Simulation summary

reaction CuI(g) + SiH<sub>2</sub>Cl<sub>2</sub>(g) → Cu(SiHCl<sub>2</sub>)(g) + HI(g) by ωB97X-D3(BJ) -> Cu–I bond distance (reacting bond, first reactant) 2.37 Å, Mayer bond index for the Cu-I bond that reacts in the first reactant 1.04, Hirshfeld atomic charge on copper in reactant 1 0.36 e, bond distance d(H–Si) (reactant 2, reacting bond) 1.47 Å, second-reactant Mayer bond order for the H–Si bond that undergoes reaction 0.94